According to HSE06, CaHfN₂ (space group Fd3̄m) has a computed smallest direct gap of 1.25 eV and a computed Eg (with SOC) of 1.22 eV.

According to r²SCAN+rVV10, a (130)-oriented surface of SiTe₄O₄F₂₀ (space group I4̄) has a γ_surf of 0.08 J m-2.

At the HSE06 level, TlIn₂AlS₄ (space group C2/c) shows a computed smallest direct gap of 2.24 eV and a computed Eg (with SOC) of 2.07 eV.

At the the study of a defect (r²SCAN, against HSE06's band edges) level, interstitial H (Hᵢ) in Cu₂GeS₃ (copper germanium sulphide) (space group Imm2) shows a ΔHf of the defect at EF = E_VBM + Eg/2 in its most favorable growth limit of 1.54 eV.

At the r2SCAN level, a (100)-oriented surface of IrTa₇Nb₇ReO₄₀ (space group P1) shows a γ_surf of 0.74 J m-2.

According to revTPSS, W₃Ni₄Pt₂ (space group Immm) has a magnetic moment per atom of 0.00 μB/atom.

At the r²SCAN+rVV10 level, a (011̄2)-oriented surface of Lu₂Mg₂NiCuBi₄ (space group R3m) (spin-unpolarized) shows a γ_surf of 1.01 J m-2.

At the r²SCAN+rVV10 level, Bi₂Se₂S (space group Pnma) shows a mean atomic volume of 27.1 Å3/atom.

According to r²SCAN+rVV10, Sr2GaAl (space group Amm2) has an average vacancy-set energy of 1.41 eV.

At the r²SCAN+rVV10 level, Mg4MnO4N (space group I4/mmm) shows a mean atomic volume of 9.2 Å3/atom.

At the r²SCAN+rVV10 level, Al₂Te₂S (space group Cc) shows a computed bandgap energy of 1.12 eV.

At the r2SCAN level, K12BaY13BiS25 (space group P1) shows an enthalpy of formation of -2.12 eV atom⁻¹.